## fcc Cu Σ5 (001) twist grain boundary containing Ga, Γ = 1/0.64 atoms/nm²
r²SCAN results
remark: this method missed its lab check
E_seg,min (from a bulk Cu substitutional site, negative if bound): -0.13 eV